First-principles data

formula & space group & case & method & remark & result \\
\hline
amorphous InGaZnO_x (In/Ga/Zn molar ratio 1/4/1) & - & O atom (bonded to 1 In, 1 Ga and 1 Zn; 3.13 Å from the defect) at an O vacancy holding two H (charge +2; as one H on metal and a hydroxyl; the missing O was bonded to 3 Ga; nearest metals Ga at 1.5 Å, Zn at 2.9 Å, Ga at 3.0 Å, Ga at 3.0 Å and Ga at 3.0 Å) & r2SCAN & not checked against measurements; a learned potential made the glass; includes a lasting rearrangement of the glass; without the cell's charged background, about 0.2 eV higher per unit of positive charge; with the core hole its sign may differ & initial-state oxygen 1s core-electron binding energy minus its mean value in the film without defects -0.07 eV; O 1s binding energy shift in the initial-state approximation, relative to the same atom without the defect 0.13 eV \\
cubic Y$_2$O$_3$ & Ia$\bar{3}$ & O$_{\mathrm{i}}$-H$_{\mathrm{i}}$ associate, charge +1, C1 symmetry, local vibrational mode: the highest of 4, mainly a stretch of O-H & r2SCAN & the structure may be metastable in r2SCAN; rough, as the stretch pulls hard on its neighbours & Δω$_{harm}$ (H→D at the defect) -901.8 1/cm; harmonic frequency ratio r = ω(H)/ω(D) for deuterium substitution of the defect's hydrogen 1.373; ¹⁶O → ¹⁸O isotope shift of the harmonic frequency for an O atom 0.99 Å from the defect H atom -11.0 1/cm \\
bare Ir(111) & - & C atom (in C6H18N3Ti; bonded to 3 H and N; one of 6 alike) of the adsorbed product of the step Ti(NMe2)4 → Ti(NMe2)3* + NMe2*, coverage 0.98 per nm² & PBEsol ΔSCF on r2SCAN+rVV10 geometries & not checked against measurements; the product may have lower forms & core-level C 1s binding-energy shift (relative to C bonded to 3 H and N in gaseous Ti(NMe2)4, a mean over 8 such atoms, after adding the adsorbate-free surface's work function) 0.07 eV \\
amorphous In-Zn mixed oxide with a molar In-to-Zn ratio of 1:3 & - & Zn atom (bonded to 4 O; 2.59 Å from the defect) at interstitial H (charge +1; as a hydroxyl; nearest metals Zn at 2.4 Å, Zn at 2.4 Å, Zn at 2.6 Å, Zn at 2.6 Å and In at 2.6 Å) & r2SCAN & such values missed their lab check; a learned potential made the glass & ⁶⁷Zn quadrupolar coupling constant C_Q -24.2 MHz; electric field gradient asymmetry parameter 0.83 \\
bare Co(0001) slab & - & O atom (bonded to 2 O) of intact adsorbed O3, coverage 1.19 × 10¹⁴ cm⁻² & RPBE ΔSCF on r2SCAN+rVV10 geometries & at best metastable, as a reacted form is lower & BE(O 1s) relative to the Fermi edge with single-line experimental calibration 532.64 eV \\
amorphous InGaZnO_x (In/Ga/Zn molar ratio 5/1/6) & - & O atom (neighbours Ga at 1.85 Å (which has 4 O), Zn at 1.97 Å (4 O), Zn at 2.10 Å (4 O), In at 2.24 Å (6 O); 3.59 Å from the defect) at an O vacancy (charge 0; the missing O was bonded to 2 In and 2 Zn; nearest metals In at 1.8 Å, In at 1.9 Å, Zn at 2.0 Å, Zn at 2.6 Å and Ga at 3.7 Å) & LAK with a full core hole on r2SCAN geometries & such values missed their lab check; a learned potential made the glass & E$_{onset}$(with defect) − E$_{onset}$(without defect) for the same atom's O K-edge absorption 0.32 eV; change in oxygen K-edge X-ray absorption centroid energy from that of the same atom without the defect 0.10 eV \\
amorphous Ga-Zn mixed oxide with a molar Ga-to-Zn ratio of 5:1 & - & Ga atom (bonded to 4 O; 3.93 Å from the defect) at two interstitial H from a split H2 (charge 0; as one H on metal and a hydroxyl; the metals nearest to either H are Ga at 1.6 Å, Ga at 2.4 Å, Ga at 2.5 Å, Zn at 2.8 Å and Ga at 3.0 Å) & r2SCAN & not checked against measurements; a learned potential made the glass; with the core hole its sign may differ & initial-state gallium 1s core-electron binding energy minus its mean value in the film without defects -0.42 eV; Ga 1s binding energy shift in the initial-state approximation, relative to the same atom without the defect -0.08 eV \\
SiO$_2$(101) surface in the α-cristobalite phase with a silanol number of 4.9 OH/nm² (single silanols) & - & etch step (*O)SnF3 + HF(g) → *OH + SnF4(g) (HF breaking the last Sn-O back bond; once the site has reacted with 2 HF; Sn in place of the reacting Si atom; the site also has a dative bond to *OH), lateral cell size: 1.63 nm² & r2SCAN+rVV10 & - & zero-point energy correction to the barrier relative to the adsorbed reactant 0.01 eV; ΔZPE (separated reactants → TS) 0.09 eV; vibrational zero-point correction to ΔE$_{ads}$ of the unreacted molecule 0.08 eV; ZPE correction to the reaction energy (separated reactants → separated products) 0.03 eV \\
reaction Ti(Cp)* + H* → Ti* + CpH* on Si/Ti-terminated Ti5Si3(0001) & - & - & optB88-vdW//rev-vdW-DF2 & this method puts whole depositions too far uphill; the program warned about an electronic state & ΔE of reaction with adsorbates at infinite separation 2.03 eV \\
GaN & - & H$_{\mathrm{i}}$-Sn$_{\mathrm{Ga}}$ associate, M$_{tot}$ = 0 μ_B at q = +2, M$_{tot}$ = 1 μ_B at q = +1, metastable state at q = +2 & HSE06 & one charge is never the lowest (negative U); the pair isn't bound at some charges; one vibration describes it poorly; from an extrapolated curve; such values missed their lab check & Huang–Rhys S of the final charge state +1 after a vertical transition at the geometry of charge state +2 37 \\
a free-standing (001) film of 6 cation layers cut from tetragonal (P42/nmc) Hf0.5Zr0.5O2 & - & indexed on a 3.6 × 3.6 × 5.2 Å cell, Hf and Zr in alternate planes, with 4 H2O taken up on each face per 26 Å² cell & r2SCAN+rVV10 & this method missed its lab check; the bare film is only metastable; it may have no barrier to the lower form; only metastable & integral adsorption energy per H$_2$O, starting from the uncovered film (negative for exothermic uptake) -1.041 eV \\
W substituting for Si at the coincidence interface of C54 TiSi$_2$(001) with Si-terminated 3C-SiC(111) & - & 1 solute atom/0.59 nm², supercell matching 3:7 surface cells, rotation θ = 10.7°, ε(SiC) = 1.6%, 1%, with a < b < c & PBEsol & the same calculation in r2SCAN missed its lab check; an idealized interface, with no sites tried inside the SiC & Rice-Wang embrittlement energy per solute atom, signed negative for embrittlers and positive for cohesion enhancers, solute ending up on the TiSi$_2$ fracture surface 0.72 eV \\